First-principles data

Calculations on As substituting for Ge (next to 1 Al, 3 Mg and 3 Y) in MgYAlGe2 in P3m1 (1 in 12) with BEEF-vdW (remark: doubtful) yield a density of states within about 0.4 eV of the Fermi level of 0.183 states/eV per atom.
Calculations on trigonal La2Mg6Si3 in P31m, #157 with vdW-DF2 yield a density of states within about 0.4 eV of the Fermi level of 0.223 states/eV per atom.
With DFT (PBEsol), we obtain for Fe3Al2Ge in P63/mmc a volume of 12 Å³ per atom.
Calculations on monoclinic Mn2ScYCSi2 in Cm, #8 with DFT (PBEsol) yield a formation energy of -0.7 eV per atom.
Calculations on triclinic RuMo2Se4 in P-1, #2 with r2SCANh+SOC yield a calculated widest gap near the Fermi level of 0.940 eV and a calculated gap between filled and empty levels of 0.940 eV. When RuMo2Se4 (Chevrel phase, R-3) is measured, the band gap is 1.3 eV.
Calculations on the (111) surface of Rb2RuI6 in Fm-3m (6.4 Å film) with r2SCAN+rVV10 (remark: doubtful: it includes the strain energy of another functional's geometry) yield a surface energy of 0.1 J/m².
Calculations on orthorhombic CrAsSe in Pca2_1, #29 with LDA+U yield a largest spin moment on one atom of 3.256 μB.
With PET-OMat-S (machine-learned potential), we obtain for a neutral potassium vacancy defect in tetragonal K2GeCl6 in I4/m, #87 (36 atoms per supercell, pure elements as reference) a formation energy of 4.6 eV.
With HSE06 hybrid DFT, we obtain for a cadmium substitutional on silver in cubic BiAgCaSr in F-43m, #216 (1-in-8 replacement) (remark: doubtful) a net spin moment of the cell of 1 μB.
With DFT (PBEsol), we obtain for a neutral Ir-on-Sn antisite (4-fold site) in CaIr2Sn2 in P4/nmm (30-atom cell, from the pure elements) a formation energy of 1.5 eV.
With r2SCAN meta-GGA, we obtain for a palladium substitutional on iron (next to 8 Fe) in D03 GaFe3 (1-in-24 replacement) a lattice constant a of 5.824 Å, a mean distance from the doped site to its 8 nearest neighbours of 2.569 Å and a change in volume per atom of 1.512 %.
With HSE06 hybrid DFT, we obtain for orthorhombic AlTi5 in Cmmm, #65 a bulk modulus of 123 GPa.
With r2SCAN meta-GGA, we obtain for a thallium substitutional on indium (10-fold site) in monoclinic In11Sr3 in C2/m, #12 (1-in-22 replacement) a density of states within about 0.4 eV of the Fermi level of 0.362 states/eV per atom.
With v2-sregTM, we obtain for the (100) surface of TaRuCo2 in I4/mmm (5.5 Å film) a density of states within about 0.2 eV of the Fermi level of 1.461 states/eV per atom.
Calculations on tetragonal Zn3CdO4 in I-42m, #121 with r2SCAN meta-GGA yield a formation energy of -1.5 eV per atom.
Calculations on rhombohedral GaAgTe2 in R3m, #160 with HISS yield a density of states within about 0.4 eV of the Fermi level of 0.092 states/eV per atom.
With r2SCAN+rVV10, we obtain for orthorhombic MoWSeTe3 in Pmm2, #25 a lattice constant a of 3.483 Å, a lattice constant b of 13.99 Å and a lattice constant c of 6.026 Å.
With r2SCAN+D3(BJ), we obtain for a 2D sheet of orthorhombic TiS5 in Cmcm, #63 (layer number N = 1) (remark: doubtful) a work function of 5.2 eV.
Calculations on a neutral Sb vacancy (site 2 of 2) in B4PAsSb2 in R3m (32-atom cell) with DFT (PBEsol) (remark: doubtful: the moment doesn't fit the electron count, so bands are partly filled on this k-mesh) yield a calculated gap between filled and empty levels of 0.000 eV.
With HSE06 hybrid DFT, we obtain for rhombohedral AlGaIn4N6 in R3, #146 a calculated widest gap near the Fermi level of 1.512 eV and a calculated gap between filled and empty levels of 1.512 eV.
With HSE06 hybrid DFT, we obtain for hexagonal PtCaP in P-6m2, #187 (remark: doubtful: it includes the strain energy of another functional's geometry) a formation energy of -1.2 eV per atom.
Calculations on the (010) surface of Sc6Se2S3 in C2/m (16.4 Å film) with r2SCAN+D3(BJ) yield a density of states within about 0.2 eV of the Fermi level of 0.553 states/eV per atom.
With r2SCAN meta-GGA, we obtain for a molybdenum substitutional on tungsten in cubic Fe4MnW in F-43m, #216 (1-in-4 replacement) (remark: doubtful) a density of states within about 0.4 eV of the Fermi level of 0.591 states/eV per atom, a spin polarisation near the Fermi level of -1.34 %, a net spin moment of the cell of 48.32 μB and a largest spin moment on one atom of 3.589 μB.
With DFT-LDA, we obtain for a hafnium substitutional on copper in chalcopyrite-type CuPN2 (1-in-10 replacement) (remark: doubtful: the moment doesn't fit the electron count, so bands are partly filled on this k-mesh) a net spin moment of the cell of 1.115 μB and a largest spin moment on one atom of 0.442 μB.